First-principles data

Compound, Functional, Remark, Result
orthorhombic Nb2C(100)/trigonal SiO2(10-10) interface, r²SCAN+rVV10, this method failed a lab check: work of separation, work of separation 1.96 J m-2
Os(0001) on Mo2C(101) (ζ-Fe2N structure), r²SCAN+rVV10, -, work of separation 4.32 J m-2; work of adhesion (capped at twice the metal surface energy) 4.32 J m-2; θc 76 degrees
Pm-3m KTaO3(110) on R-3m Bi2Te3(0001), r²SCAN+rVV10, -, work of separation 0.21 J m-2; interface dipole Δ -0.74 eV
I4/mmm Bi2O2Te(112) on Cmc21 Si2N2O(100), r²SCAN+rVV10, -, work of separation 1.18 J m-2; interface dipole Δ -0.35 eV